DFT (PBEsol) predicts that Li4BaAs2 [R-3m] has a formation enthalpy of -0.9 eV per atom.
LAK gives HfZr2N [Immm] a D(E) averaged from about 0.2 eV below to about 0.2 eV above EF of 0.415 states/eV per atom and a ⟨vF⟩ of 4.429 10⁵ m/s.
HSE06 hybrid DFT predicts that SrPtGe2 [R-3m] has a theoretical electronic band gap of 0.0 eV.
HSEsol predicts that W4TiC5 [Amm2] has a D(E) averaged from about 0.2 eV below to about 0.2 eV above EF of 0.404 states/eV per atom.
r²SCAN+D3(BJ) gives LaPt2Zn3 [P6/mmm] (with the lattice vectors of SrPt2Zn3) a D(E) averaged from about 0.2 eV below to about 0.2 eV above EF of 0.430 states/eV per atom.
MACE-MPA-0 (machine-learned potential) predicts that MgHg3O4 [P-43m] has a formation enthalpy of -0.9 eV per atom.
DFT-LDA predicts that Zr3MoC2N2 [P-6m2] has an average volume per atom of 11 A^3/atom.
r2SCAN meta-GGA gives HfTi3N2 [Amm2] a D(E) averaged from about 0.2 eV below to about 0.2 eV above EF of 0.445 states/eV per atom.